Computed values

According to SCAN, TaSiC<sub>2</sub> (P3m1, No. 156) has a N(E) within ~0.4 eV of E<sub>F</sub> of 0.342 states/eV per atom.
At the revTPSS level, CoNiSi4 (R-3m) (+1.5% uniaxial strain along [0001], other dimensions held) shows a N(E) within ~0.2 eV of E<sub>F</sub> of 0.180 states/eV per atom.
According to PET-OMat-S (machine-learned potential), Au<sub>4</sub>Ag<sub>5</sub>Sn<sub>3</sub> (P3m1, No. 156) ((0001) plane strained biaxially by -2.4%) has a V/N of 19 Å³/atom.
At the GFN1-xTB (tight binding) level, ordered InP<sub>0.5</sub>As<sub>0.5</sub> (P-4m2, No. 115) (uniaxial strain ε = -1% along [001]) shows a softest optical mode frequency at q = 0 (negative if unstable) of 32.09 cm^-1.
According to PET-OMat-S (machine-learned potential), LiFe2AgO6 (R32) has a softest optical mode frequency at q = 0 (negative if unstable) of -121.5 cm^-1.
According to DFT (LDA), Ti<sub>2</sub>Si<sub>3</sub>C<sub>3</sub>Sn<sub>2</sub> (R3m, No. 160) has a V/N of 15 Å³/atom.
According to DFT-PBEsol, Zr<sub>4</sub>Nb<sub>2</sub>C<sub>3</sub>N<sub>3</sub> (P-3m1, No. 164) (P-3m1 ordered phase, 33% dissimilar pairs) has a N(E) within ~0.4 eV of E<sub>F</sub> of 0.296 states/eV per atom.
According to DFT-r2SCAN, rock-salt ZrN (Fm-3m) has an elastic stiffness constant C<sub>44</sub> of 123.9 GPa, a polycrystalline Poisson's ratio ν (Hill average) of 0.253, a longitudinal acoustic velocity (polycrystalline average) of 8.082 km/s, a polycrystalline transverse sound velocity of 4.645 km/s and a θ<sub>D</sub> from the mean sound velocity of 669.6 K. In the lab, it shows a C44 of 138 GPa (rock salt), a Poisson's ratio of 0.25 and a Debye temperature of 515 K (calorimetric).
At the HSEsol level, La<sub>2</sub>Y<sub>2</sub>Lu<sub>2</sub>O<sub>9</sub> (P3m1, No. 156) (uniaxial strain ε = +1.2% along [0001]) shows a calculated E<sub>g</sub> (direct) of 5.253 eV.
According to PW91, Ga<sub>4</sub>PAsSb<sub>2</sub> (Cm, No. 8) ((001) plane strained biaxially by -0.8%) has a V/N of 26 Å³/atom.
According to DFT-PBEsol, LuInSi<sub>2</sub>O<sub>7</sub> (C2, No. 5) (remark: doubtful: it includes the strain energy of another functional's geometry) has a formation energy of -2.7 eV per atom.
At the MACE-MPA-0 (machine-learned potential) level, NbRu<sub>3</sub>Al<sub>2</sub> (Cmmm, No. 65) (uniaxial ε_[001] = +3.6%, ε<sub>⊥</sub> = 0) shows a strain-induced change in total energy of 22.64 meV per atom and a uniaxial stress (+ tensile, − compressive) of 13.24 GPa.